CeTeCl [P4/nmm] by SevenNet-l3i5 (machine-learned potential) → atomic volume 27.8 Å^3/atom
Ba-Au-In compound BaAuIn₃ [I4mm, no. 107], under biaxial strain of +2% in the (110) plane by optPBE-vdW → near-Fermi-level density of states (DOS, window half-width ≈ 0.2 eV) 0.443 states/eV per atom, E(ε) − E(0) 4.784 meV/atom, mean biaxial stress (tension positive) 1.345 GPa
Ag4TeSe [P21] by r2SCAN → average nearest-neighbor distance around Te (CN = 6) 2.864 angstrom, average nearest-neighbor distance around Se (CN = 6) 2.742 angstrom
LaYCu₂S₄ (lanthanum yttrium copper sulfide) [P3̄m1, no. 164], under biaxial strain of +0.75% in the (112̄0) plane by PBEsol → ε∞ (isotropic average) 5.736, static refractive index n(0) averaged over directions 2.395
ordered Si₀.₅Ge₀.₁₂₅Sn₀.₃₇₅ [R3m, no. 160], under biaxial strain of +2% in the (0001) plane by PBEsol (remark: doubtful) → E(ε) − E(0) 7.407 meV/atom
YCdNS [R-3m], on the lattice of YZnNS by r2SCAN+D3(BJ) → mean nearest-neighbor separation 2.405 angstrom, average Cd-site bond length (4 nearest neighbors) 2.363 angstrom
KMgTlF₄ (potassium magnesium thallium fluoride) [I4mm, no. 107] by PBEsol → low-frequency dielectric constant 14.1
Mg₂HgZnS₄ (magnesium mercury zinc sulfide) [P3m1, no. 156] by PBEsol (remark: without LO-TO splitting) → highest Γ-point phonon frequency 377 cm⁻¹
ZrHgTe₂ (zirconium mercury telluride) [R3̄m, no. 166] by AM05 (remark: doubtful: it relaxed to a cell whose proportions differ from the given one's by over 8%) → E_form -0.60 eV atom⁻¹
Ni-Rh-Al compound NiRhAl₂ [P4/mmm, no. 123] by HSE06 → calculated band gap Eg 0.00 eV
GaAl₄AsSb₄ [R3m, no. 160], under biaxial strain of -3% in the (0001) plane by PET-MAD-S 1.6 (machine-learned potential) → wavenumber of the lowest-lying optical phonon at the Brillouin zone centre (negative if imaginary) 38.60 cm⁻¹
Ta-Mo compound TaMo₅ [P2/m, no. 10] by PET-MAD-S 1.6 (machine-learned potential) → atomic volume 16.1 Å^3/atom